DFT results

pyridine adsorbed on Si(100)-(2×1), with one OH and one H on each dimer, and every OH on the same side of the row, molecular adsorption, coverage 0.85 nm⁻² by RPA+rSE@PBEsol//r2SCAN+rVV10 (remark: not checked against measurements) -> electronic adsorption energy ΔE_ads, exothermic negative -0.71 eV
TiBr4 adsorbed on the Cl-precovered Si-terminated C54-TiSi2(111) surface (10.3 Cl/nm²), surface cell area 1.36 nm² by optB88-vdW//rev-vdW-DF2 (remark: the same calculation in rev-vdW-DF2 missed its lab check on clean surfaces; the surface itself rearranges; the layer rearranges into a lower form than its reference; it may split as it lands; the layer has a lower arrangement that the search missed; may include a further rebuilding of the surface) -> adsorbate binding energy (negative = attractive) -0.56 eV
AlMe2Cl adsorbed on zinc-blende ZnS(110), with one H2S for each top Zn, a third of them split into SH and H, molecular adsorption, coverage 0.82 nm⁻² by RPBE-D3//r2SCAN+rVV10 (remark: not checked against measurements; counts from the monomer, though the vapour can be largely dimers) -> electronic adsorption energy ΔE_ads, exothermic negative -1.15 eV
RhCp(CO)2 adsorbed on Rh(111) precovered with 5.7 CO per nm², 1.57 nm² cell by rev-vdW-DF2 (remark: this method missed its lab check on clean surfaces) -> adsorbate binding energy (negative = attractive) -3.38 eV
HF on the Al/Rh-terminated (110) surface of RhAl by optB88-vdW//rev-vdW-DF2 (remark: the same calculation in rev-vdW-DF2 missed its lab check) -> adsorbate binding energy (negative = attractive) -0.26 eV
adsorbed SiH3N(C(CH3)(NCH3))(CH3) on the (10-15) surface of ruthenium by rev-vdW-DF2 (remark: this method missed its lab check) -> adsorbate binding energy (negative = attractive) -4.70 eV, reaction energy of formation from gaseous CH4, NH3, SiH4 and H2 -0.43 eV
1,2,4-triazole adsorbed on amorphous SiO2 with 4.1 Si-CH3 per nm², molecular adsorption, coverage 0.69 nm⁻² by r2SCAN+rVV10 (remark: not checked against measurements; one small patch, and a learned potential made the glass) -> electronic adsorption energy ΔE_ads, exothermic negative -0.75 eV
HI adsorbed on hydroxylated α-Al2O3(0001) with 15.3 × 10¹⁴ bridging OH per cm², molecular adsorption, coverage 0.73 nm⁻² by RPBE-D3//r2SCAN+rVV10 (remark: not checked against measurements; at best metastable, as a reacted form is lower in r2SCAN+rVV10) -> electronic adsorption energy ΔE_ads, exothermic negative -0.45 eV
atomic Br adsorbed on N-terminated ε-TaN(10-11) by r2SCAN+rVV10//rev-vdW-DF2 (remark: the same calculation in rev-vdW-DF2 missed its lab check) -> adsorbate binding energy (negative = attractive) -4.51 eV, reaction energy of formation from gaseous HBr and gaseous H2 -2.82 eV
MoCl4 on NH-precovered Mo(110) (10.7 NH/nm²), surface cell area 1.12 nm² by rev-vdW-DF2 (remark: this method missed its lab check on clean surfaces; the layer rearranges into a higher form than its reference, and a lower one may exist; an adsorbed state may be short-lived) -> adsorbate binding energy (negative = attractive) -2.48 eV
IrI3 adsorbed on Ir(111) by optB88-vdW//rev-vdW-DF2 (remark: the same calculation in rev-vdW-DF2 missed its lab check) -> adsorbate binding energy (negative = attractive) -6.01 eV, formation energy w.r.t. Ir(s) + HI(g) + H2(g) -4.29 eV
SiH4 on mono-Cl-terminated Ge(100)-(2×1), both dimer atoms carrying one Cl each, molecular adsorption, coverage 0.78 nm⁻² by HSE06-D3//r2SCAN+rVV10 (remark: not checked against measurements) -> electronic adsorption energy ΔE_ads, exothermic negative -0.18 eV